Calculated properties

rev-vdW-DF2 gives the band of the C-H stretch of CH2 bonded to C and N (the lower in wavenumber of 2 such; 3 modes per cell) at the reacting site after the step N-H* + Hf(NEtMe)4 → N-Hf(NEtMe)3* + HNEtMe on Si(100)-(2×1) with 0.5 ML NH2 and 0.5 ML H (one of each on every dimer, NH2 all on one side of the row) (1.2 nm² cell) (remark: the product may have lower forms) a harmonic vibrational frequency (intensity-weighted average) of 2810 cm^-1.
GGA-PBEsol predicts that ordered Mn-for-Mo substitution (1 per 16 Mo sites) in Mo (molybdenum) in Im-3m (neutral Mo15Mn cell of symmetry Pm-3m, in tension along [100], other stresses relaxed) (remark: may be of another magnetic state) has a true stress at 1% tensile strain of 3.73 GPa, a true stress at 2.5% tensile strain of 8.76 GPa, a true stress at 5% tensile strain of 15.9 GPa, a true stress at 7.5% tensile strain of 21.6 GPa, a true stress at 10% tensile strain of 25.5 GPa and a true stress at 11.2% tensile strain of 26.5 GPa.
HSE06-D3(BJ)//r2SCAN+rVV10 with a ωB97M-V cluster correction predicts that the etch step (*O)3Si(OH) + HF(g) + H2O(g) → (*O)2SiF(OH) + *OH + H2O(g) (HF breaking the Si-O back bond, with H2O as the proton's relay) on trimethylsilylated amorphous SiO2 (2.1 OSi(CH3)3 nm⁻², 2.1 OH nm⁻²) (at the Si that starts bonded to O at 1.60, O at 1.61, O at 1.62 and O at 1.65 Å, whose 1.61 Å bond breaks, 1.45 nm² cell) (remark: not checked against measurements; one patch of a glass that a learned potential made; one site of one small amorphous model) has an energy change on co-adsorbing the two unreacted molecules (negative means bound) of -1.06 eV and an overall reaction energy (isolated reactants to isolated products) of 0.79 eV.
RPBE predicts that a single Hf adatom at an A step (with a square microfacet) of Ni(111) (remark: the same calculation in r2SCAN+rVV10 missed its lab check on metal adatoms) has a ΔE_ads at the bottom of the step, from the free atom (negative for exothermic adsorption) of -6.884 eV.
PBEsol on r2SCAN+rVV10 geometries gives a free-standing (-111) film of 6 cation layers cut from monoclinic (P21/c) Hf0.5Zr0.5O2 (Hf and Zr in alternate planes, with 2 H2O taken up on each face, doped with 2 Y for Hf and 1 O vacancy per 44 Å² cell, dopants in the outermost cation layer at the face with the higher vacuum level before doping) (remark: the same calculation in r2SCAN+rVV10 missed its lab check) an yttrium segregation energy with respect to the slab center (negative values favor segregation) of -0.815 eV per Y.
rev-vdW-DF2 gives the band of the bend of OH bonded to Al and Hf (the higher in wavenumber of 2 such; one mode per cell) at the reacting site after the step O-H* + HfCl4 → O-HfCl3* + HCl on (10-10) face of AlN whose topmost Al atoms each carry one OH and whose topmost N atoms each carry one H (0.9 nm² cell) (remark: not checked against measurements; the product may have lower forms) an IR intensity per cell from the dynamic dipole normal to the surface of 48 km/mol.
rev-vdW-DF2 predicts that an ordered monolayer of the carboxylic acid C7HF5O2 (R-COOH → RCOO* + ½ H2, R = pentafluorophenyl) on bare Cu(100) (3.16 molecules per nm², 2 per cell) (remark: this kind of calculation missed its lab check) has a monolayer thickness d between the uppermost atoms of the uncoated substrate and of the molecules, neglecting H of 6.5 Å.
HSE06//r2SCAN+rVV10 predicts that the removal of one surface atom as H2O(g) on initially adsorbate-free monoclinic WO3(001) after uptake of 1.8 HCl per nm² (1.08 nm² cell) (remark: not checked against measurements; an upper bound) has a lowest-energy removal cost among the sites examined, any ligands taken off the surface of 0.99 eV.
HSE06 on r2SCAN geometries gives a Ga atom (with a share of the trapped electrons; neighbours O at 1.88, 1.90 and 1.91 Å; nearest metal Zn at 2.42 Å; 4.68 Å from the defect) at interstitial H (charge -1; as a hydroxyl; nearest metals Ga at 2.5 Å, Zn at 2.6 Å, Zn at 2.7 Å, Zn at 2.8 Å and Ga at 2.8 Å) in amorphous Ga-Zn-O with Ga:Zn = 1:2 (remark: such values missed their lab check; a learned potential made the glass; metals trap two of the electrons, and in HSE06 such forms are almost never as stable as charge +1) a ⁷¹Ga quadrupole coupling constant (C_Q) of -13.1 MHz and an EFG tensor asymmetry of 0.56.
RPBE ΔSCF on r2SCAN+rVV10 geometries gives a C atom (in C5H5; bonded to H and 2 C; C-C 1.39 to 1.43 Å; one of 2 alike) of reacted NiCp2 (split into C5H5Ni (on N) and C5H5 (on Ti)) on TiN(100) (clean surface) (coverage 0.86 per nm²) (remark: its lab check passed, but had no case like this; other products may be lower) a C 1s binding energy (referenced to the Fermi level, calibrated to one measured line) of 283.84 eV.
r2SCAN+rVV10 gives the reaction NH2* + H* → NH3(g) (recombinative desorption) at two neighbouring top atoms (Ga-NH2 and Ga-H) on otherwise H-covered Al0.5Ga0.5N(0001) (H on three top atoms in four, 1.02 nm² cell) (remark: its k-points omit Γ, so the gap may be too wide; one random arrangement of the alloy; the surface rearranged as it relaxed) an ε_HOMO of the product slab relative to the vacuum level after removal of any volatile product of -5.71 eV and an E_LUMO of the reacted slab vs. vacuum (any gas-phase product removed) of -4.20 eV.
RPBE predicts that Cl on Se's site next to O on Se's site in 2H-WSe2 in P63/mmc (2H polytype, at the measured lattice, charge +1, C3v symmetry, local vibrational mode: the highest of 4) has an ω_harm of 498 cm^-1.